| formula | space group | system | functional | remark | result |
|---|---|---|---|---|---|
| ω-Ta | P6/mmm, no. 191 | - | RPBE | - | density of states within about 0.2 eV of the Fermi level 1.073 states/eV per atom; mean Fermi velocity 4.539 10⁵ m/s |
| Pd₆GeSi₂ | P-62m, no. 189 | +3% biaxial strain in the (0001) plane | r2SCAN | - | density of states within about 0.2 eV of the Fermi level 0.200 states/eV per atom; mean in-plane stress, positive in tension 2.753 GPa |
| PtNi₃Pd₂Si₂ | Pm, no. 6 | - | PBE | - | density of states within about 0.2 eV of the Fermi level 0.494 states/eV per atom |
| PtAu2CoSi4 | Pm | - | PBE | - | density of states within about 0.2 eV of the Fermi level 0.364 states/eV per atom |
| GeSi₄C₄Sn | Imm2, no. 44 | - | GFN1-xTB (tight binding) | - | density of states within about 0.2 eV of the Fermi level 0.179 states/eV per atom |
| PtCuAl₄ | P4/mmm, no. 123 | - | PBE | doubtful: the k-mesh, or the interpolation on it, may be too coarse | density of states within about 0.2 eV of the Fermi level 0.360 states/eV per atom |
| TaNb3 | Fm-3m | - | PBEsol | - | density of states within about 0.2 eV of the Fermi level 1.461 states/eV per atom; mean Fermi velocity 5.347 10⁵ m/s |
| CaF2-type NiSi₂ | - | +2.4% uniaxial strain along [001] | RPBE | - | density of states within about 0.2 eV of the Fermi level 0.307 states/eV per atom; mean Fermi velocity 6.832 10⁵ m/s; energy relative to the unstrained cell 1.669 meV/atom; uniaxial stress, positive in tension 1.643 GPa |
| Cu₂GeSnO₄ | P4mm, no. 99 | - | vdW-DF-C09 | - | density of states within about 0.2 eV of the Fermi level 0.353 states/eV per atom |
| PdReS₄ | P2/m, no. 10 | - | rev-vdW-DF2 | - | density of states within about 0.2 eV of the Fermi level 0.592 states/eV per atom |
| Hf₂ZrC₃ | I4/mmm, no. 139 | - | WC | - | density of states within about 0.2 eV of the Fermi level 0.139 states/eV per atom |
| cubic Laves phase YIr₂ | - | -0.5% biaxial strain in the (001) plane | PBEsol | - | density of states within about 0.2 eV of the Fermi level 0.603 states/eV per atom; energy relative to the unstrained cell 0.856 meV/atom; mean in-plane stress, positive in tension -1.582 GPa |
| AuZnP₃ | C2/m, no. 12 | +3% uniaxial strain along [100], other dimensions held | PBE | - | density of states within about 0.2 eV of the Fermi level 0.208 states/eV per atom |
| Nb₄P₂O | P-6m2, no. 187 | on the lattice of V4P2O | LDA | - | density of states within about 0.2 eV of the Fermi level 0.633 states/eV per atom |
| Hf2Fe4SnC | P4/mmm | on the lattice of Ti2Fe4SnC | r2SCAN | doubtful | density of states within about 0.2 eV of the Fermi level 0.080 states/eV per atom |
| CuO | P4₂/mmc, no. 131 | -1.5% biaxial strain in the (001) plane | r2SCAN | - | density of states within about 0.2 eV of the Fermi level 0.563 states/eV per atom; mean Fermi velocity 2.910 10⁵ m/s |